DFT (r2SCAN) gives tetragonal NiPtRhW (I-4m2, no. 119) a phonon-limited resistivity at 300 K of 13 μΩ cm.
vdW-DF3-opt2 gives orthorhombic ordered AlP0.5Sb0.5 (Pmn2_1, no. 31) (constrained to the Ga2PSb lattice) a computed band gap of 0.5 eV.
N12 gives beta-cristobalite SiO2 (I-42d) (+4.5% shear strain between [110] and [001]) a lowest optical phonon at the zone centre (negative if imaginary) of 69.27 cm⁻¹.
PET-OMAD-S (machine-learned potential) predicts that monoclinic AuScBaTe3 (P2_1/m, no. 11) has a shear modulus (Hill average) of 18.28 GPa, a Young's modulus (Hill average) of 47.61 GPa, a Poisson's ratio (Hill average) of 0.302, a longitudinal speed of sound in a polycrystal of 3.015 km/s, a transverse speed of sound in a polycrystal of 1.605 km/s and an elastic Debye temperature of 172.4 K.